Calculated properties

At the MACE-MPA-0 (machine-learned potential) level, Mg2Cd2ZnTe5 (I-4m2) shows a shear modulus (VRH average) of 13.29 GPa, a Hill Young's modulus EH of 35.48 GPa, a second-order elastic constant C11 of 57.24 GPa, a second-order elastic constant C12 of 18.40 GPa, a second-order elastic constant C13 of 30.80 GPa and a second-order elastic constant C33 of 48.47 GPa.
At the PBEsol level, Al4 Ga1 N2 P3 (I-4m2) shows a shear modulus (VRH average) of 58.20 GPa, a Hill Young's modulus EH of 149.3 GPa, a second-order elastic constant C11 of 206.7 GPa, a second-order elastic constant C12 of 67.23 GPa, a second-order elastic constant C13 of 90.60 GPa and a second-order elastic constant C33 of 132.7 GPa.